Simulation summary

[HSE06 hybrid DFT] K2Pb2Ge2O7 (P-3): volume = 18.0 Å³ per atom
[r2SCAN meta-GGA] NiIr2 (I4/mmm): volume = 13.1 Å³ per atom